Calculated properties

Compound  System  Functional  Remark  Initial-state ΔBE(Zn 1s) vs. the Zn mean in the defect-free film [eV]  Change in the atom's initial-state Zn 1s binding energy on introducing the defect [eV]
Ga-Zn-O in the amorphous phase (Ga:Zn at. ratio 1:5)  Zn atom (bonded to 4 O; 3.00 Å from the defect) at an O vacancy (charge +2; the missing O was bonded to 4 Zn; nearest metals Zn at 2.1 Å, Zn at 2.4 Å, Zn at 2.5 Å, Zn at 2.5 Å and Zn at 3.0 Å)  r2SCAN  not checked against measurements; a learned potential made the glass; without the cell's charged background, about 0.2 eV higher per unit of positive charge; with the core hole its sign may differ  0.69  0.08
amorphous InGaZnO4 of low density (4.75 g/cm³)  Zn atom (bonded to 4 O; 2.75 Å from the defect) at interstitial H (charge -1; as a hydroxyl; nearest metals In at 2.5 Å, Zn at 2.7 Å, Zn at 2.7 Å, In at 3.6 Å and Ga at 3.6 Å)  r2SCAN  not checked against measurements; a learned potential made the glass; metals trap two of the electrons, and in HSE06 such forms are almost never as stable as charge +1; without the cell's charged background, about 0.2 eV higher per unit of positive charge; with the core hole its sign may differ  0.31  -0.11
In-Zn-O in the amorphous phase (In:Zn at. ratio 1:3)  Zn atom (bonded to 4 O; 3.55 Å from the defect) at interstitial H (charge -1; as a hydroxyl; nearest metals Zn at 2.3 Å, Zn at 2.4 Å, Zn at 2.4 Å, In at 2.7 Å and Zn at 2.8 Å)  r2SCAN  not checked against measurements; a learned potential made the glass; it may ionize in a larger cell; metals trap two of the electrons, and in HSE06 such forms are almost never as stable as charge +1; includes a lasting rearrangement of the glass; without the cell's charged background, about 0.2 eV higher per unit of positive charge; with the core hole its sign may differ  -0.04  0.12
amorphous indium gallium zinc oxide with an atomic ratio of In:Ga:Zn = 5:1:6  Zn atom (bonded to 4 O; 3.81 Å from the defect) at interstitial H (charge -1; as H on metal; nearest metals Zn at 1.6 Å, Zn at 1.7 Å, In at 3.1 Å, In at 3.4 Å and Zn at 3.4 Å)  r2SCAN  not checked against measurements; a learned potential made the glass; usually not the lowest form at this charge; includes a lasting rearrangement of the glass; without the cell's charged background, about 0.2 eV higher per unit of positive charge; with the core hole its sign may differ  0.36  0.13
Ga-Zn-O in the amorphous phase (Ga:Zn at. ratio 1:2)  Zn atom (bonded to 4 O; 2.45 Å from the defect) at interstitial H (charge -1; as a hydroxyl; nearest metals Zn at 2.4 Å, Zn at 2.5 Å, Zn at 2.6 Å, Zn at 2.6 Å and Ga at 3.2 Å)  r2SCAN  not checked against measurements; a learned potential made the glass; metals trap two of the electrons, and in HSE06 such forms are almost never as stable as charge +1; includes a lasting rearrangement of the glass; without the cell's charged background, about 0.2 eV higher per unit of positive charge; with the core hole its sign may differ  0.30  0.05
amorphous Ga-Zn oxide (Ga:Zn = 1:1)  Zn atom (bonded to 4 O; 2.44 Å from the defect) at interstitial H (charge +1; as a hydroxyl; nearest metals Ga at 2.3 Å, Zn at 2.4 Å, Zn at 2.5 Å, Ga at 2.7 Å and Ga at 2.8 Å)  r2SCAN  not checked against measurements; a learned potential made the glass; without the cell's charged background, about 0.2 eV higher per unit of positive charge; with the core hole its sign may differ  0.71  0.39
amorphous In-Zn oxide (In:Zn = 1:2)  Zn atom (bonded to 3 O; to 4 O without the defect; 2.43 Å from the defect) at an O vacancy holding one H (charge +1; as H on metal; the missing O was bonded to 5 Zn; nearest metals Zn at 1.9 Å, Zn at 2.0 Å, Zn at 2.1 Å, Zn at 2.4 Å and Zn at 2.5 Å)  r2SCAN  not checked against measurements; a learned potential made the glass; without the cell's charged background, about 0.2 eV higher per unit of positive charge; with the core hole its sign may differ  0.66  0.41
amorphous Ga-Zn oxide (Ga:Zn = 2:1)  Zn atom (with a share of the trapped electrons; neighbours O at 1.97, 2.09 and 2.22 Å; nearest metal Zn at 2.39 Å; 3.76 Å from the defect) at interstitial H (charge -1; as a hydroxyl; nearest metals Ga at 2.4 Å, Zn at 2.5 Å, Zn at 3.1 Å, Ga at 3.1 Å and Zn at 3.2 Å)  r2SCAN  not checked against measurements; a learned potential made the glass; it may ionize in a larger cell; metals trap two of the electrons; without the cell's charged background, about 0.2 eV higher per unit of positive charge; with the core hole its sign may differ  0.41  0.14
amorphous indium gallium zinc oxide with an atomic ratio of In:Ga:Zn = 1:1:4  Zn atom (bonded to 4 O; 2.85 Å from the defect) at interstitial H (charge -1; as a hydroxyl; nearest metals Ga at 2.5 Å, Zn at 2.6 Å, Zn at 2.6 Å, Zn at 2.9 Å and Ga at 2.9 Å)  r2SCAN  not checked against measurements; a learned potential made the glass; it may ionize in a larger cell; metals trap two of the electrons, and in HSE06 such forms are almost never as stable as charge +1; without the cell's charged background, about 0.2 eV higher per unit of positive charge; with the core hole its sign may differ  -0.52  -0.05